Computed values

- α-cristobalite SiO2(101) with 4.9 single silanols per nm², band of the O-H stretch of OH bonded to Ir and Si (one mode per cell) at the reacting site after the step O-H* + Ir(EtCp)(cod) → O-Ir(cod)* + EtCpH (cod = 1,5-cyclooctadiene), 1.6 nm² cell: rev-vdW-DF2 (remark: the product may have lower forms) average bond length for the stretching mode 0.977 angstrom